Simulation summary

compound  system  method  remark  initial-state zinc 1s core-electron binding energy minus its mean value in the film without defects [eV]  initial-state Zn 1s core-level binding energy shift relative to the same atom in the defect-free structure [eV]
a-InGaZnO<sub>4</sub> at a low density of 5.24 g/cm³  Zn atom (bonded to 4 O; 3.49 Å from the defect) at interstitial H (charge +1; as a hydroxyl; nearest metals Ga at 2.4 Å, Zn at 2.5 Å, Ga at 2.7 Å, Ga at 3.4 Å and Zn at 3.5 Å)  DFT-r2SCAN  not checked against measurements; a learned potential made the glass; without the cell's charged background, about 0.2 eV higher per unit of positive charge; with the core hole its sign may differ  -0.17  -0.04